First-principles data

Mg₂ScPd₂ intermetallic (space group P3̄m1), (101̄1)-oriented surface, slab thickness = 12.7 Å / HSE06 / calculated band gap Eg 0.00 eV
Fe₃As (iron arsenide) (space group P6₃/mmc) / PET-OMat-S (machine-learned potential) / atomic volume 12.4 Å³ per atom
AmOCl (space group P4/nmm), (100)-oriented surface, slab thickness = 9.9 Å / PBEsol+SOC (remark: doubtful: differences from other cells or methods may come from unequal k-meshes, smearings or other settings) / specific surface energy 0.67 J/m²
Cu2HfSe3 (space group P21/m), sheet, 1 layer / r²SCAN+D3(BJ) / CBM effective mass 0.31 m₀
Rb₂ReCl₆ (rubidium rhenium chloride) (space group Fm3̄m), (111)-oriented surface, slab thickness = 11.5 Å / r²SCAN (remark: not the ground state) / electron affinity 3.90 eV
Au3AgSn3 (space group R-3), (10-11) surface, 12.9 Å film / LDA / vacuum work function 4.50 eV
YNiO₃ (yttrium nickel oxide) (space group Pnma), (100)-oriented surface, slab thickness = 11.0 Å / HSE06 / net spin moment 0.20 μ_B/atom
Bi₂Sb₃GaTe₉ (space group Cm), 2D sheet, 1-layer slab / r²SCAN+D3(BJ) (remark: doubtful) / electron affinity 4.67 eV
HfZr₄CN₄ (space group I4mm), substitutional O on the N site (ON) (site 2 of 4), substitution level 1/20 / HSE06 / mean density of states in a window of roughly ±0.4 eV centred on EF 0.232 states/eV per atom
AgSi₂As₃ (space group Cc) / PET-MAD-S 1.6 (machine-learned potential) / heat of formation -0.02 eV atom⁻¹
RuRhPt2Al4 (space group P4mm) / PBEsol / heat of formation -0.94 eV atom⁻¹
Y₃Pt₂AgIn₃ intermetallic (space group P6̄2m), (101̄0)-oriented surface, slab thickness = 6.7 Å / WC / vacuum work function 3.43 eV
BaInP (barium indium phosphide) (space group Pnma), (100)-oriented surface, slab thickness = 15.2 Å / r²SCAN+SOC / vacuum work function 3.52 eV
FeAl₅ intermetallic (space group P2₁/m), neutral interstitial Fe (Feᵢ), 36-atom simulation cell, Fe-rich chemical potentials / r²SCAN / energy of formation 1.13 eV
Mg2RuGa (space group P63/mmc) / HSE06 / calculated band gap Eg 0.00 eV
YGe₂TaO₈ (space group I4̄), neutral interstitial Li atom (Liᵢ), 24-atom supercell, elemental reference states / PBEsol / energy of formation 0.34 eV